Computed values

H<sub>2</sub>O on Rh(211) with 2.8 preadsorbed CH<sub>2</sub>CHCH<sub>2</sub> per nm², 1.07 nm² cell; rev-vdW-DF2; shortest interfacial O–Rh bond, adsorbate O to surface Rh: 2.33 angstrom; O–H bond length in the adsorbate: 0.99 angstrom